First-principles data

We ran HSE on Ta substituting for B in c-boron nitride (net charge +2 e) (remark: from a small supercell, whose images affect the defect strongly) and found that its isotropic on-site force constant of Ta is 54.1 eV/Å². When the reaction Mo(PhMe)2(g) + 14 O2(g) → Mo(s) + 14 CO2(g) + 8 H2(g) is calculated with r2SCAN+rVV10//rev-vdW-DF2 (remark: this method missed its lab check, putting depositions too far uphill), the reaction energy without zero-point or thermal corrections is -54.09 eV, the Gibbs free energy of reaction at 200 °C and 1 bar partial pressure of each gas is -58.87 eV, the Gibbs free energy of reaction at 300 °C and 1 bar partial pressure of each gas is -59.66 eV and the Gibbs free energy of reaction at 400 °C and 1 bar partial pressure of each gas is -60.47 eV. We ran rev-vdW-DF2//r2SCAN+rVV10 on the removal of one surface atom as H2O(g) on initially bare a-HfO2 with 10.0 HCl adsorbed per nm² (surface unit cell of 1.20 nm²) (remark: not checked against measurements; a rebuilt layer, which a real surface needn't reach; an upper bound; one patch of a glass that a learned potential made) and found that its energy required for removal at the least strongly held site found, any ligands being taken from the surface is 0.85 eV. When an isolated [110] nanowire with a diameter of 0.62 nm, made of copper dialuminide (I4/mcm, no. 140) (18 atoms per unit cell, composition Al12Cu6) is calculated with RPBE on rescaled r2SCAN geometries (remark: not checked against measurements; run without spin, though it may be magnetic), the E − E_bulk per atom at 0 K is 0.764 eV/atom and the surface excess energy based on nominal area at 0 K is 1.28 J/m2. We ran rev-vdW-DF2 on an ordered monolayer of the carboxylic acid C9H18O2 (R-COOH → RCOO* + ½ H2, R = octyl) on clean Cu(111) (4.55 molecules per square nanometre, with 1 in the computational cell) (remark: this kind of calculation missed its lab check; such changes were mostly too negative) and found that its work function shift relative to the uncoated surface is -1.06 eV. In experiments on ScAg2 (I4/mmm), a = 3.519, c = 8.992 Å (MoSi2 type). When ScAg2 (I4/mmm, no. 139) is calculated with GGA-PBEsol, the cell parameter a is 3.503 Å and the unit cell dimension c is 8.807 Å. We ran transition-state theory on r2SCAN+rVV10 on the reaction O-H* + Si(nBu)(OH)3 → O-Si(nBu)(OH)2* + H2O (Si(nBu)(OH)3 = butyltrihydroxysilane) on methylated amorphous SiO2 (a model of SiOCH), with 2.8 Si-CH3 and 1.4 OH per nm² (1.45 nm² cell, gas at 10 Pa) (remark: this method missed its lab check on sticking probabilities; one patch of a glass that a learned potential made; the slab may have a lower form; with estimated vibrations) and found that its Arrhenius activation energy of the surface reaction starting from the adsorbed state at 250 °C is 1.31 eV, its log10 of the attempt frequency for reaction from the adsorbed state in s⁻¹ at 250 °C is 12.5, its log10[k(250 °C)/s⁻¹] for the adsorbed precursor state reacting is -0.1, its log10 of the backward rate constant (s⁻¹) at 250 °C is 3.2 and its log10 of the reactive uptake coefficient at 250 °C is -10.2. When one Ar atom in a-C:H network whose H atomic fraction is 36% (represented by C96H54) (at rest in the deepest energy well of a single cell, centered 2.4 Å from the closest atom of the undisturbed matrix, with a closest contact of 2.55 Å between Ar and H) is calculated with r2SCAN+rVV10 (remark: the glass is a bond-switching model), the harmonic wavenumber ν̃ of the highest-frequency guest mode in a rigid glass matrix is 150 cm⁻¹, the guest harm. vib. freq. (2nd highest, glass fixed) is 110 cm⁻¹ and the 3rd highest harmonic vibrational wavenumber of the guest in the rigid glass is 50 cm⁻¹. We ran rev-vdW-DF2 on the reaction Ti(C6H6)2* → Ti(cyclo[CCHCHCHCHCH])(C6H6)* + H* on Si-terminated TiSi(210) (axes b < c < a) and found that its C–H distance in the transition state, breaking bond is 1.46 Å, its rigid-slab imaginary frequency at the first-order saddle point, given as a positive number is 882 cm⁻¹, its net atomic Bader charges summed over the adsorbate in the transition state is -0.41 e and its ZPE(TS) − ZPE(reactant state) is -0.15 eV. We ran PBE0-D3(BJ) on r2SCAN+rVV10 geometries on the reaction B-N + NH3 → B-NH2 + H-N of one molecule with one B-N bond in H-containing amorphous SiBCN (8 at.% H, simulated as Si28B24N54C8H10) (single representative site, bond length 1.58 Å, nearest neighbors 3 N for the attacked B and 3 B and 1 Si for the leaving N, whose other bonds lie at 103°, 106° and 136° to the breaking bond) (remark: barely checked against measurements; the glass is a bond-switching model; other bonds change too; this glass's gap and easiest reactions may be those of defects; probably about 0.2 eV too low, to judge by coupled cluster on molecules; includes the molecule's move from another atom, where it may react more easily) and found that its E_act with respect to the molecule's most favorable state next to the bond is 2.15 eV. We ran B3LYP-D4/C-PCM on the first transition state in the aqueous cleavage of the Si-Si bond of SiH2(OH)-SiF3 (a cluster model of silicon) by F⁻ (3 further explicit waters, etchant at 1 mol/L, associative path; at this point: Si-F forms) and found that its Si–Si(leaving group) distance is 2.331 Å, its magnitude of the imaginary vibrational frequency is 86 cm⁻¹, its d(Si–F) of the forming bond is 2.257 Å and its entering group–reaction centre–leaving group angle is 78 degrees. We ran CCSD(T)//ωB97X-D3(BJ) on the removal of one oxygen atom from an isolated TeOF4 molecule to leave TeF4 (remark: not checked against measurements) and found that its BDE at 0 K is 1.96 eV. When substitutional F on the O site in amorphous In-Ga-O (In:Ga = 1:1) (oxygen site, original nearest neighbors: Ga 1.83 Å, In 2.09 Å, In 2.10 Å) is calculated with HISS (remark: a learned potential made the glass; not checked against measurements; one site in one model), the reaction energy Er for occupying the vacant O site from ½F2 (charge state going from 0 to +1, electron chemical potential at the CBM, negative if downhill) is -4.57 eV and the reaction energy Er for occupying the vacant O site from ½F2 (charge state going from +2 to +1, electron chemical potential at the CBM, negative if downhill) is -4.62 eV. When the aqueous conversion of [Hf(C6H5O2)(OH)(H2O)5]²⁺ (dodecahedral, singlet, ligand bound by 1 phenolic O and 1 phenolic OH, protonated at coordinated phenolic O) to [Hf(C6H4O2)(H2O)5]²⁺ (capped trigonal prismatic, singlet, ligand bound by 2 phenolic O) (balanced by liquid water; ligand, in any protonation state: catecholate) is calculated with LC-ωPBE-D3(BJ)/SMD//B3LYP-D4 with no outer waters (remark: not checked against measurements), the ΔG°(25 °C) is -13.2 kJ mol⁻¹. We ran LAK on r2SCAN geometries on a Zn atom (bonded to 4 O at 1.87 to 2.09 Å) in a-InGaZnO4 obtained at a quenching rate of 3 K ps⁻¹ (non-defective cell, melt-quench realization 8) (remark: such values missed their lab check; a learned potential made the glass) and found that its nuclear quadrupole coupling constant C_Q of ⁶⁷Zn is 23.1 MHz. We ran r²SCAN on the Σ29 (520)[001] symmetric tilt grain boundary in CsCl-type RuAl (remark: a lower structure may exist) and found that its d_min(Al-Al) is 2.60 Å, its shortest Al–Ru interatomic distance is 2.35 Å and its d_min(Ru-Ru) is 2.57 Å.